Simulation summary

formula & system & method & remark & impurity segregation energy from substitutional solution in bulk copper, energetically most favourable site (negative if bound) [eV] \\
\hline
Zr segregated at the Σ7 (321)[1̄11] symmetric tilt grain boundary in fcc Cu & one solute atom per 0.96 nm² & GGA-PBEsol & the same calculation in r2SCAN missed its lab check & -1.25 \\